NbN (Fm-3m, No. 225), in biaxial tension in (111), equal strains in the plane, free along its normal | RPBE (remark: in r2SCAN the structure is unstable, or nearly so, even before it's strained) | average biaxial true stress at 12% equibiaxial strain: 32.7 GPa | average biaxial true stress at 13% equibiaxial strain: 33.4 GPa | average biaxial true stress at 14% equibiaxial strain: 33.5 GPa | average biaxial true stress at 14.5% equibiaxial strain: 33.1 GPa | average biaxial true stress at 15% equibiaxial strain: 32.2 GPa | average biaxial true stress at 16% equibiaxial strain: 26.8 GPa
AlAs (F-43m, No. 216), in biaxial tension in (110), equal strains in the plane, free along its normal | DFT (r2SCAN) | average biaxial true stress at 0.8% equibiaxial strain: 1.28 GPa | average biaxial true stress at 2% equibiaxial strain: 3.12 GPa | average biaxial true stress at 4% equibiaxial strain: 5.92 GPa | average biaxial true stress at 6% equibiaxial strain: 8.34 GPa | average biaxial true stress at 8% equibiaxial strain: 10.3 GPa | average biaxial true stress at 10% equibiaxial strain: 11.9 GPa
CdTe (F-43m, No. 216), in biaxial tension in (110), equal strains in the plane, free along its normal | DFT (r2SCAN) (remark: past the first instability in r2SCAN) | average biaxial true stress at 12% equibiaxial strain: 6.08 GPa | average biaxial true stress at 14% equibiaxial strain: 6.41 GPa | average biaxial true stress at 16% equibiaxial strain: 6.46 GPa | average biaxial true stress at 18% equibiaxial strain: 6.25 GPa
NbAl3 (I4/mmm), D022 structure, in biaxial tension in (110), equal strains in the plane, free along its normal | RPBE | average biaxial true stress at 12% equibiaxial strain: 20.2 GPa
PtAl2 (Fm-3m, No. 225), fluorite-type structure, in biaxial tension in (111), equal strains in the plane, free along its normal | DFT-PBEsol | average biaxial true stress at 0.8% equibiaxial strain: 1.56 GPa | average biaxial true stress at 2% equibiaxial strain: 3.77 GPa | average biaxial true stress at 4% equibiaxial strain: 7.59 GPa | average biaxial true stress at 6% equibiaxial strain: 11.1 GPa